{"compound": "Na2ZnNb4O8", "space_group": "R-3m", "method": "HSE06", "magnetic moment [Bohr magnetons per atom]": 0.00}
{"compound": "Li4Ba3As4", "space_group": "Immm", "method": "r2SCAN", "magnetic moment [Bohr magnetons per atom]": 0.00}
{"compound": "MgAu2O4", "space_group": "P2_1/c", "method": "r2SCAN", "magnetic moment [Bohr magnetons per atom]": 0.00}
{"compound": "LaCo3O6", "space_group": "Cmcm", "method": "r2SCAN", "magnetic moment [Bohr magnetons per atom]": 0.00}
{"compound": "Ag2HgSnTe4", "space_group": "I-4", "method": "r2SCAN+rVV10", "magnetic moment [Bohr magnetons per atom]": 0.00}
{"compound": "BiNOF6", "space_group": "R3", "method": "r2SCAN+rVV10", "magnetic moment [Bohr magnetons per atom]": 0.00}
{"compound": "Ca4LuO(BO3)3", "space_group": "Cm", "method": "r2SCAN", "magnetic moment [Bohr magnetons per atom]": 0.00}
{"compound": "TaNbC", "space_group": "P3m1", "method": "r2SCAN", "magnetic moment [Bohr magnetons per atom]": 0.00}